Calculated properties

When Zn$_4$SnGe$_3$N$_8$ (P1) is calculated with r²SCAN, the atomic volume is 11.9 Å³ per atom. When Cd substituting for Al in Ga2AlN3 (Cc) (1 in 6) is calculated with PBEsol (remark: doubtful: the moment doesn't fit the electron count, so bands are partly filled on this k-mesh), the total spin moment m$_s$ of the cell is 0.874 μ_B and the highest spin moment of any atom is 0.142 μ_B. We ran r²SCAN on an Au substitutional on Pd (Au$_{Pd}$) (site 1 of 2) in D022 VPd$_3$ (sublattice concentration 1/24) (remark: doubtful: it includes the strain energy of another functional's geometry) and found that its energy of substitution is 0.05 eV. We ran SCAN+rVV10 on the (101) facet of IrCo$_4$ (I4/m) (8.9 Å thick) and found that its D(E) averaged from about 0.2 eV below to about 0.2 eV above E$_F$ is 0.689 states/eV per atom, its electron spin polarization in an energy window around E$_F$ is -49.11 % and its highest spin moment of any atom is 2.152 μ_B. We ran optB86b-vdW on Be8HfZr3 (Fmmm) (remark: doubtful: it includes the strain energy of another functional's geometry) and found that its formation enthalpy is -0.17 eV per atom. We ran PBEsol on the (101) surface of VMo2B2 (P4/mbm) (8.2 Å film) and found that its work function φ is 4.02 eV. We ran PBEsol on the (100) facet of HfGeS (P4/nmm) (5.4 Å thick) and found that its γ$_{surf}$ is 1.60 J/m^2. We ran r2SCAN+D3(BJ)-ATM on Cu substituting for Ca in Ca4Al6O13 (I-43m) (1 in 8) and found that its total spin moment m$_s$ of the cell is 1 μ_B and its highest spin moment of any atom is 0.696 μ_B. We ran r²SCAN on Ga8As5N3 (I4/mmm) and found that its atomic volume is 15.7 Å³ per atom. When Ba3Mg2 (P4/mmm) is calculated with MACE-MPA-0 (machine-learned potential), the formation enthalpy is -0.04 eV per atom. We ran r²SCAN on KCoCl$_3$ (P6$_3$/mmc) (remark: doubtful: the run may have ended in a false, metastable or unconverged electronic or spin state) and found that its formation enthalpy is -1.51 eV per atom. When a Mn substitutional on Na (Mn$_{Na}$) in NaLaNiWO$_6$ (P2$_1$/m) (sublattice concentration 1/4) is calculated with r2SCAN+rVV10, the total spin moment m$_s$ of the cell is 12 μ_B and the highest spin moment of any atom is 4.391 μ_B.